dissolved hydrogen in rhodium containing 100 parts per million palladium at 180 °C | PBE with harmonic transition-state theory and trapping | log₁₀ of the effective diffusivity D<sub>eff</sub> in m²/s: -11.70 | log₁₀ of the permeability Φ in mol/(m·s·Pa^0.5): -14.54
Lu<sub>2</sub>CaO<sub>4</sub> in Pnma | r2SCAN with spin-orbit coupling, ΔSCF scaled to measurement | position of the A absorption band of Sb³⁺: 3.52 eV | Sb³⁺ emission energy: 2.04 eV